Cd4Bi2O (I4/mmm) | HSE06 hybrid DFT (remark: without LO-TO splitting) | maximum zone-center phonon frequency (no LO-TO splitting) 284 cm-1